Simulation summary

crystal  space group  theory  calculated smallest direct band-gap energy E_g,dir [eV]  density [g/cm3]  energy above the lowest-energy combination of other phases [meV/atom]
BeB2O4  I-42d  HSE  9.94  3.45  133